| Crystal | Space group | System | Functional | Remark | Result | observed |
|---|---|---|---|---|---|---|
| Bi3SbSe6 | R3m | - | PET-MAD-S 1.6+D3(BJ) (machine-learned potential) | - | average volume per atom 28 Å³ per atom | - |
| lithium scandate (LiScO2) | P41212 | - | r2SCAN meta-GGA | - | me* 0.62 mₑ | - |
| ordered GaSb0.25As0.75 | P-43m | lattice fixed to that of In4SbAs3 | r2SCANh | doubtful: the run may have ended in a false, metastable or unconverged electronic or spin state | computed energy gap 0.2 eV | GaSb0.25As0.75 (alloy, F-43m): band gap = 1.08 eV (film, 300 K, photoemission) |
| TiHfSr3O7 | I4mm | -1% biaxial strain parallel to (110) | DFT (PBEsol) | - | average volume per atom 13 Å³ per atom | - |
| ordered Zr0.25Ti0.75O2 | C222 | +2.4% biaxial strain parallel to (100) | DFT (PBEsol) | - | average volume per atom 12 Å³ per atom | - |
| CrCaF4 | I4/mcm | spin-restricted | DFT (PBEsol) | - | lattice constant a 5.431 angstrom; c-axis length 10.15 angstrom; mass density 3.727 g/cm^3; average nearest-neighbor distance 1.997 angstrom | CrCaF4 (KBrF4 type, I4/mcm): a = 5.45, c = 10.62 Å |
| WVO5 | I4mm | lattice fixed to that of HfWO5 | PW91 | - | net magnetization 0.1 μB/atom | - |
| BaBeS4 | P21/c | - | DFT (PBE) | - | mass density 3.427 g/cm^3; average nearest-neighbor distance 2.327 angstrom; lattice constant a 5.911 angstrom; length of lattice vector b 6.090 angstrom; c-axis length 7.395 angstrom; lattice parameter β (conventional cell) 91.41 ° | - |
| ordered HfSn0.25Ge0.25Si0.5O4 | P-4m2 | +1.5% biaxial strain parallel to (001) | PET-OMat-S+D3(BJ) (machine-learned potential) | - | average volume per atom 12 Å³ per atom | - |
| In2Pt8Te | P4/mmm | -1.5% biaxial strain parallel to (001) | DFT (PBEsol) | - | lattice constant a 3.952 angstrom; c-axis length 11.76 angstrom; mass density 17.34 g/cm^3; average nearest-neighbor distance 2.748 angstrom; shortest bond length from Pt to its first coordination sphere 2.693 angstrom; maximum first-shell Pt–neighbour separation r_max 2.843 angstrom | - |
| GaB3P4 | P-43m | - | PET-MAD-S 1.6 (machine-learned potential) | - | empirically estimated Vickers hardness 16.83 GPa; longitudinal wave speed cL in a polycrystal 9.159 km s⁻¹; transverse wave speed cT in a polycrystalline solid 5.683 km s⁻¹; elastic Debye temperature θD 781.6 K | - |
| CoCuRb2F6 | C2/m | - | PBE+U | - | average volume per atom 15 Å³ per atom | - |